{"compound": "amorphous multicomponent oxide with In, Ga and Zn cations in a mole ratio of 2:1:2", "system": "O atom (bonded to 3 In and 1 Zn at 1.95 to 2.26 Å), pristine, quenched model 2", "method": "HSE06 on r²SCAN geometries", "remark": "such values missed their lab check; a learned potential made the glass", "quadrupole coupling C_Q of ¹⁷O [MHz]": 2.07}
{"compound": "amorphous InGaZnO4", "system": "In atom (with a share of the trapped electrons; neighbours O at 2.15, 2.16, 2.27 and 2.43 Å; nearest metal Zn at 2.94 Å; 1.88 Å from the defect) at an O vacancy (charge 0; the missing O was bonded to 1 In and 2 Zn; nearest metals Zn at 1.9 Å, In at 1.9 Å, Zn at 2.3 Å, Ga at 2.8 Å and Ga at 3.0 Å)", "method": "r²SCAN", "remark": "not checked against measurements; a learned potential made the glass; with the core hole its sign may differ", "initial-state In 1s binding-energy shift (relative to its element's mean in the defect-free film) [eV]": 0.29, "initial-state In 1s binding-energy shift (relative to the same atom without the defect) [eV]": 0.18}